Calculated properties

Crystal  Space group  Case  Theory  Remark  Result  observed
Ta8Nb  No. 139  -  MACE-MPA-0 (machine-learned potential)  -  lowest zone-center optical phonon frequency (negative if imaginary) 65.46 1/cm  -
zinc-blende ZnSe  No. 216  Rh replacing Zn (Rh_{Zn}), 1 in 16  PBEsol  -  net spin magnetic moment per cell 3 μ_B; highest spin moment of any atom 1.474 μ_B  -
Ga3Al2N2As3  Cm  -  r2SCAN  -  unit-cell parameter a 19.07 angstrom; unit-cell parameter b 3.651 angstrom; unit-cell parameter c 5.128 angstrom  -
Mg2Cd4TeSe5  P1  -  vdW-DF-C09  doubtful: it includes the strain energy of another functional's geometry  ΔH_mix relative to MgCd2Te3 (Cc) and MgCd2Se3 (Cc) 10.71 meV per atom  -
Na2Li2HfO4  No. 12  (0 0 1) surface, 18.4 Å film  HSE06  -  ionization energy 5.07 eV  -
Pd5HgAs  No. 123  Cu replacing Pd (Cu_{Pd}) (12-fold site), 1 in 20  optB88-vdW  -  density of states within about 0.4 eV of the Fermi energy 0.367 states/eV per atom  -
In3Ga3AlAs7  No. 8  Fe replacing Ga (Fe_{Ga}) (site 2 of 3), 1 in 9  TASK  -  net spin magnetic moment per cell 5 μ_B; highest spin moment of any atom 3.702 μ_B  -
calcium molybdenum oxide  No. 141  Nb replacing Mo (Nb_{Mo}), 1 in 6  r2SCAN+rVV10  -  net spin magnetic moment per cell 1 μ_B; highest spin moment of any atom 0.216 μ_B  -
AlB2N3  No. 193  -  HSE06  -  calculated Eg (direct) 4.354 eV  -
Nb2IrRh  P4/mmm  Ta substituting for Nb, 1 in 16  PBEsol  -  substitution energy E_sub -0.13 eV  -
NbMoN2  No. 187  -  PBEsol  -  density of states within about 0.4 eV of the Fermi energy 0.423 states/eV per atom  -
Sc2AsTe  No. 194  (11-20) surface, 9.8 Å film  HSE06  -  calculated bandgap energy 0.00 eV  -
zinc diphosphide  No. 33  -  BEEF-vdW  doubtful: it includes the strain energy of another functional's geometry  ΔEf -0.25 eV atom⁻¹  ZnP2 (phase not stated): formation enthalpy -101.7 kJ/mol (298 K)
IrRhAl2  No. 225  (1 1 0) surface, 10.5 Å film  HSE06  -  density of states within about 0.2 eV of the Fermi energy 0.297 states/eV per atom  -
SbSeCl  No. 186  As replacing Se (As_{Se}), 1 in 18  LDA  doubtful: it includes the strain energy of another functional's geometry  substitution energy E_sub 1.30 eV  -
Fe3Sn  No. 221  (1 1 1) surface, 8.6 Å film  PBEsol  doubtful  density of states within about 0.2 eV of the Fermi energy 0.733 states/eV per atom; spin polarization near the Fermi level -28.73 %  -
Mo3Rh5  No. 38  Ta replacing Mo (Ta_{Mo}) (site 3 of 3), 1 in 12  r2SCAN  -  unit-cell parameter a 4.385 angstrom; unit-cell parameter b 5.460 angstrom; unit-cell parameter c 9.563 angstrom; average distance from the dopant site to its 12 nearest neighbors 2.744 angstrom; change in average atomic volume 0.476 %  -
hexagonal BaBr2  P-62m  (10-10) surface, 21.9 Å film  MS1  -  electron affinity 2.25 eV  -
Ta3W2Fe  No. 123  -  N12  -  density of states within about 0.4 eV of the Fermi energy 0.701 states/eV per atom; spin polarization near the Fermi level 16.80 %; highest spin moment of any atom 0.856 μ_B  -
Hf2Mo3Si4  No. 14  (1 0 0) surface, 12.5 Å film  WC  -  density of states within about 0.2 eV of the Fermi energy 0.612 states/eV per atom  -
HfIn2  No. 123  neutral Hf vacancy (V_{Hf}), 24-atom cell  r2SCAN+D3(BJ)  -  density of states within about 0.4 eV of the Fermi energy 0.673 states/eV per atom  -
NiCu3Al2  No. 156  -  PBEsol  -  unit-cell parameter a 2.657 angstrom; unit-cell parameter c 24.32 angstrom  -
iron digermanide  No. 140  Zr replacing Fe (Zr_{Fe}), 1 in 8  PBEsol  -  unit-cell parameter a 5.898 angstrom; unit-cell parameter c 5.018 angstrom; average distance from the dopant site to its 10 nearest neighbors 2.688 angstrom; change in average atomic volume 6.103 %  -
GeSb4S7  No. 11  P replacing S (P_{S}) (site 6 of 7), 1 in 28  optB88-vdW  doubtful: it includes the strain energy of another functional's geometry  substitution energy E_sub 1.88 eV  -